First-principles data

Compound  Space group  Method  DOS within ~0.2 eV of EF [states/eV per atom]  c11 [GPa]  c13 [GPa]  c44 [GPa]
CaAg6Si2  P4/mmm  r2SCAN  0.275  129.5  79.81  46.11